[r2SCAN+rVV10] K2BaI4 in C2/m: nearest neighbours (Ba–I) = 3.37 Å, nearest neighbours (K–I) = 3.41 Å
[DFT (r2SCAN)] YLi2NaCl6 in #146: nearest neighbours (Li–Cl) = 2.48 Å, nearest neighbours (Y–Cl) = 2.64 Å, nearest neighbours (Na–Cl) = 2.73 Å
[r2SCAN+rVV10] NaAlTeS in Cc: nearest neighbours (Al–S) = 2.25 Å, nearest neighbours (Al–Te) = 2.62 Å, nearest neighbours (Na–S) = 2.79 Å
[DFT (r2SCAN)] ZnIr3Ni4 in #12: nearest neighbours (Ni–Ir) = 2.51 Å, nearest neighbours (Ni–Ni) = 2.52 Å, nearest neighbours (Ir–Zn) = 2.58 Å
[DFT (r2SCAN)] Ga3PtMg in #107: nearest neighbours (Pt–Ga) = 2.46 Å, nearest neighbours (Mg–Pt) = 2.83 Å
[r2SCAN+rVV10] AgRbBrF in #187: nearest neighbours (Ag–F) = 2.40 Å, nearest neighbours (Ag–Br) = 2.74 Å, nearest neighbours (Rb–F) = 2.74 Å
[r2SCAN+U+rVV10] NaBaMnCl6 in C2: nearest neighbours (Mn–Cl) = 2.32 Å, nearest neighbours (Na–Cl) = 2.67 Å, nearest neighbours (Ba–Cl) = 3.02 Å
[r2SCAN+rVV10] SmO2H2Br in #11: nearest neighbours (O–H) = 0.97 Å, nearest neighbours (Sm–O) = 2.38 Å, nearest neighbours (H–Br) = 2.59 Å
[r2SCAN+rVV10] C12H11FO4S in #2: nearest neighbours (C–H) = 1.08 Å, nearest neighbours (C–O) = 1.21 Å, nearest neighbours (C–C) = 1.36 Å, nearest neighbours (C–F) = 1.36 Å, nearest neighbours (O–S) = 1.51 Å
[DFT (r2SCAN)] AgTaTi2 in #123: nearest neighbours (Ti–Ta) = 2.90 Å, nearest neighbours (Ti–Ag) = 2.92 Å
[DFT (r2SCAN)] Mn13Si3 in #99: nearest neighbours (Mn–Mn) = 2.52 Å, nearest neighbours (Mn–Si) = 2.57 Å
[DFT (r2SCAN)] UPu2S5 in Pnma: nearest neighbours (U–S) = 2.66 Å, nearest neighbours (Pu–S) = 2.88 Å
[DFT (r2SCAN)] OsNa5O4N in #63: nearest neighbours (Os–N) = 1.68 Å, nearest neighbours (Os–O) = 1.98 Å, nearest neighbours (Na–O) = 2.23 Å
[r2SCAN+U] RbVBP2O9H in #14: nearest neighbours (H–O) = 0.96 Å, nearest neighbours (B–O) = 1.46 Å, nearest neighbours (P–O) = 1.52 Å, nearest neighbours (V–O) = 1.96 Å, nearest neighbours (Rb–O) = 2.95 Å
[DFT (r2SCAN)] GaMn8Hf3 in #156: nearest neighbours (Mn–Mn) = 2.48 Å, nearest neighbours (Mn–Ga) = 2.88 Å, nearest neighbours (Hf–Mn) = 2.91 Å
[DFT (r2SCAN)] Ta4AlSe8 in #216: nearest neighbours (Al–Se) = 2.42 Å, nearest neighbours (Ta–Se) = 2.52 Å
[r2SCAN+U] PuCe3K3O8 in #166: nearest neighbours (Pu–O) = 2.25 Å, nearest neighbours (Ce–O) = 2.40 Å, nearest neighbours (K–O) = 2.86 Å
[DFT (r2SCAN)] CuPt5Mg2 in #139: nearest neighbours (Mg–Pt) = 2.74 Å, nearest neighbours (Pt–Cu) = 2.74 Å, nearest neighbours (Pt–Pt) = 2.74 Å
[DFT (r2SCAN)] Zr2HfC2 in #15: nearest neighbours (Hf–C) = 2.24 Å, nearest neighbours (Zr–C) = 2.27 Å
[DFT (r2SCAN)] La2AuGe2 in C2/m: nearest neighbours (Ge–Ge) = 2.49 Å, nearest neighbours (Au–Ge) = 2.60 Å, nearest neighbours (La–Ge) = 3.17 Å
[r2SCAN+rVV10] InUI6 in C2/m: nearest neighbours (In–I) = 2.95 Å, nearest neighbours (U–I) = 3.03 Å
[DFT (r2SCAN)] ordered Ta0.5Nb0.5IrSn in #6: nearest neighbours (Ta–Ir) = 2.67 Å, nearest neighbours (Ir–Sn) = 2.68 Å, nearest neighbours (Nb–Ir) = 2.69 Å
[r2SCAN+U] Co2Ca3Si4O14 in #8: nearest neighbours (Si–O) = 1.58 Å, nearest neighbours (Co–O) = 1.82 Å, nearest neighbours (Ca–O) = 2.34 Å
[DFT (r2SCAN)] La2Pd4Ga3Bi in P-4m2: nearest neighbours (Pd–Ga) = 2.47 Å, nearest neighbours (Pd–Bi) = 2.74 Å, nearest neighbours (La–Pd) = 3.35 Å